formula & symmetry & case & functional & result & expt. \\
\hline
rhombohedral Mg2SiGeO6 & #146 & - & rigid-ion Morse (force field) & volume 9.6 Å³/atom & - \\
NaCl-type BaS & - & (001) plane strained biaxially by +1% & PBEsol & bulk modulus 43 GPa & unstrained BaS (Fm-3m): bulk modulus 55.6 GPa \\
trigonal BaMg2Sb2 & #164 & pressure: 3 GPa & AM05 & hole mass (harmonic mean over directions) 0.230 m_e & - \\
rhombohedral TlBiS2 & #166 & - & PBEsol & elastic constant C33 63.36 GPa; elastic constant C44 32.01 GPa; Poisson's ratio (Hill average) 0.279; longitudinal speed of sound in a polycrystal 3.259 km/s; transverse speed of sound in a polycrystal 1.806 km/s; elastic Debye temperature 201.9 K & - \\